Simulation summary

monoclinic HfO2 (P21/c), Ba on Hf's site next to F on O's site by HSE => total magnetisation (charge state -1) 0 μB, total magnetisation (charge state -3) 0 μB